Calculated properties

Calculations on Si2CGe (#8) with r²SCAN yield a volume per atom of 16.1 Å^3/atom. Calculations on a neutral Sc self-interstitial in Sc6Sb2As3Te (#12) (36-atom supercell, referenced to the pure elements) with PBEsol yield an E_form of 3.06 eV. With HSE06, we obtain for Sr3NbTi2O9 (#164) a density of states within about 0.4 eV of the Fermi energy of 0.172 states/eV per atom. Calculations on the (010) face of NbTi5C6 (#12) (4.6 Å thick layer) with r²SCAN yield a mean nearest-neighbour distance of 2.131 angstrom, a geometric slab thickness excluding atomic radii of 3.086 angstrom and a shortest interatomic contact of 2.090 angstrom. Calculations on the (10-10) surface of Nb3V3Pt2 (R32) (4.0 Å film) with HSE06 yield a calculated VBM–CBM gap of 0.00 eV. Calculations on δ-Al3Ni2 with EAM (force field) yield a volume per atom of 13.4 Å^3/atom. With rVV10, we obtain for I incorporated on the S sublattice (site 2 of 2) in 4H-SnS2 (sublattice concentration 1/16) a substitution energy of 0.21 eV. With SevenNet-l3i5 (machine-learned potential), we obtain for ordered Cs0.5K0.5O4Br (#166) a volume per atom of 20.3 Å^3/atom. Calculations on the (11-20) face of LaCoPoO6 (#149) (5.2 Å thick layer) with PBEsol+SOC yield a calculated VBM–CBM gap of 0.31 eV. Calculations on a neutral Zn-on-Cd antisite in ordered Mg0.25Cd0.25Zn0.5Te (#6) (simulation box of 32 atoms) with PBEsol yield a calculated max. energy gap near E_F of 1.043 eV and a calculated energy of the lowest unoccupied state relative to the highest occupied state of 1.043 eV. With r²SCAN, we obtain for Bi incorporated on the Ge sublattice (next to 2 Ge, 3 Si and 5 W) in ordered W0.8Mo0.2GeSi (#1) (sublattice concentration 1/10) an a-axis length of 4.660 angstrom, a b lattice parameter of 6.592 angstrom, a lattice constant c of 8.076 angstrom, an average bond length at the dopant site (10 nearest neighbors) of 2.786 angstrom and a volume change per atom of 2.775 %. Calculations on In substituting for Cd (site 5 of 5) in Cd5ZnSe5Te (Pmm2) (1 in 10) with BEEF-vdW (remark: doubtful) yield a net spin magnetic moment per cell of 0.168 Bohr magnetons and a highest spin magnetic moment among all atomic sites of 0.037 Bohr magnetons. Calculations on ZrAuCu4 (#216) with r²SCAN yield a heat of formation of -0.29 eV/atom. With r2SCAN+rVV10, we obtain for Cl incorporated on the O sublattice (2-fold site) in ordered Rb1.5Na0.5WO4 (#164) (sublattice concentration 1/24) a substitution energy of 2.90 eV. Calculations on Cu incorporated on the Zn sublattice (site 2 of 4) in ordered Cd0.5Zn0.5S0.375Se0.625 (#156) (sublattice concentration 1/12) with r2SCAN+D4 (remark: doubtful: the moment doesn't fit the electron count, so bands are partly filled on this k-mesh) yield a net spin magnetic moment per cell of 0.747 Bohr magnetons and a highest spin magnetic moment among all atomic sites of 0.240 Bohr magnetons. With PBEsol, we obtain for BaAl2Ti2O8 (#147) a bulk modulus K of 77 GPa. With r²SCAN, we obtain for the (100) face of ordered AgIn0.5Ga0.5SeTe (#5) (12.5 Å thick layer) a γ_surf of 0.54 J/m^2. With TM, we obtain for a neutral W-on-Ga antisite in WGa4 (#229) (W-rich limit, 25-atom supercell) (remark: doubtful: it includes the strain energy of another functional's geometry) an E_form of 4.61 eV. With PBEsol, we obtain for the (001) face of Ti2IrRh (#63) (6.4 Å thick layer) a density of states within about 0.2 eV of the Fermi energy of 0.967 states/eV per atom. With r²SCAN, we obtain for the (010) face of Mn2HfWO8 (#65) (10.5 Å thick layer) (remark: not the ground state) an electron affinity of 5.62 eV. With LAK, we obtain for the neutral Al vacancy in CrAl (#129) (simulation box of 32 atoms) a density of states within about 0.4 eV of the Fermi energy of 0.566 states/eV per atom. Calculations on Sb incorporated on the Sn sublattice in ScAgSn (#186) (sublattice concentration 1/12) with PBEsol yield a substitution energy of 0.01 eV. With r2SCAN+D3(BJ)-ATM+SOC, we obtain for SrCu2Si2 (#139) a density of states within about 0.4 eV of the Fermi energy of 0.316 states/eV per atom. Calculations on N incorporated on the As sublattice (site 2 of 2) in ordered InP0.25As0.5Sb0.25 (#82) (sublattice concentration 1/8) with PET-OMAD-S (machine-learned potential) yield a substitution energy of 1.50 eV. Calculations on Ni10Ag2ZnSb3 (#25) (well-separated dopants) with PBEsol yield a density of states within about 0.4 eV of the Fermi energy of 0.724 states/eV per atom and a defect–defect interaction energy (negative if attractive) of -0.620 eV. Calculations on In6TeS3Se2 (#8) with PET-OMAD-S+D3(BJ) (machine-learned potential) yield an isotropic shear modulus μ (Hill approximation) of 16.75 GPa, a Young's modulus E in the Hill approximation of 43.08 GPa and a polycrystalline Poisson's ratio ν (Hill average) of 0.286. With HSE06, we obtain for P substituting for S (site 1 of 2) in La4PtSeS2 (P2/m) (1 in 8) a density of states within about 0.4 eV of the Fermi energy of 0.509 states/eV per atom. Calculations on Cs2AgF4 (I4/mmm) with PBEsol yield a calculated VBM–CBM gap of 0.00 eV. When Cs2AgF4 (phase not stated) is measured, the optical gap is 2.2 eV (charge-transfer absorption, optical absorption). Calculations on the (100) surface of W2Co3Pt4 (C2/m) (12.1 Å film) with PBEsol yield a γ_surf of 3.10 J/m^2. With optB88-vdW, we obtain for a neutral Sn self-interstitial in Ba2Mg4Sn3Sb (#115) (40-atom supercell, referenced to the pure elements) (remark: doubtful: it includes the strain energy of another functional's geometry) an E_form of 2.30 eV. With r2SCAN+SOC, we obtain for TaPd2Cu (#139) a heat of formation of -0.32 eV/atom. Calculations on Ga2AlNP2 (I-4m2) with r2SCAN+D3(BJ) yield a hole effective mass m_h* harmonically averaged over directions of 0.307 m₀.